Computed values

Crystal & Space group & System & Functional & Remark & Areal density of broken bonds [per nm²] & Longitudinal modulus along the plane normal [GPa] \\
\hline
vanadium mononitride (VN) & Fm-3m & cleavage on the (110) plane, vanadium and nitrogen in the top layer of each fracture surface, split between planes spaced 1.45 Å apart & r2SCAN & in r2SCAN the structure is unstable, or nearly so, even before it's strained & 33.7 & 565 \\